Computed values

H2 adsorbed on a full inhibitor layer of HCOOH (bound by HCOOH + OH* → CHO2* + H2O; 1.4 per nm²) on methylated amorphous SiO2 (a model of SiOCH), with 2.8 Si-CH3 and 1.4 OH per nm² (1.45 nm² cell, gas at 10 Pa) was studied in transition-state theory on r2SCAN+rVV10 (remark: this method missed its lab check on layers' densities and losses; one patch of a glass that a learned potential made; the slab may have a lower form), where its log10 of the equilibrium fractional coverage by the intact molecule, ignoring reactions (250 °C) equals -7.1.